DFT results

KLaSn2O6 (space group P4/mmm) was studied in DFT (r2SCAN), where its me* equals 0.24 m_0.
Within GFN1-xTB (tight binding), silicon carbide (space group P6_3mc) (+1.6% biaxial strain in the (0001) plane, other dimensions held) is found to have a me* of 0.59 m_0. Experiment gives unstrained SiC (alpha, wurtzite, P63mc) an electron mass of 0.6 m_e (300 K).
Within DFT-PBEsol, AlBN2 (space group P3m1) (remark: doubtful) is found to have a me* of 0.65 m_0.
BaSrZn2O2S2 (space group Amm2) (-2.25% biaxial strain in the (001) plane) was studied in r2SCAN+rVV10, where its me* equals 0.44 m_0.
Within DFT-PBEsol, calcite-type zinc carbonate is found to have a me* of 0.68 m_0.
W2MoO9 (space group Cmmm) (+0.75% uniaxial strain along [001]) was studied in DFT-PBEsol (remark: doubtful: the gap is so narrow that the bands may be inverted), where its me* equals 0.22 m_0.
Within DFT (r2SCAN), Ba2SrZr3O9 (space group Pmm2) is found to have a me* of 0.53 m_0.
Within DFT (r2SCAN), a sheet of AlCl3 (+1% biaxial strain in its plane) (remark: doubtful) is found to have a me* of 1.50 m_0.
Li2H2SeO5 (space group P2_1) was studied in DFT-PBEsol, where its me* equals 0.75 m_0.
Within DFT-PBEsol, SnSi5C6 (space group Pm) (-1.5% biaxial strain in the (001) plane) is found to have a me* of 0.29 m_0.
Within DFT (r2SCAN), Cs3TaO8 (space group I-42m) (-1.5% biaxial strain in the (110) plane) is found to have a me* of 1.18 m_0.
Within vdW-DF-cx, Pb2ZrHfO6 (space group Pmm2) is found to have a me* of 0.34 m_0.
Within GFN1-xTB (tight binding), GeSi2N4 (space group Cc) (+1% uniaxial strain along [010]) is found to have a me* of 0.68 m_0.
Al2PAs (space group Cm) was studied in rSCAN (remark: doubtful), where its me* equals 0.32 m_0.
Within r2SCAN+rVV10, Al5InGa2Sb2As6 (space group Pm) (-2% uniaxial strain along [010]) (remark: doubtful) is found to have a me* of 0.11 m_0.
Within DFT-PBE, a two-dimensional structure of WMoS4 (-0.75% uniaxial strain along a shortest lattice vector) is found to have a me* of 0.41 m_0.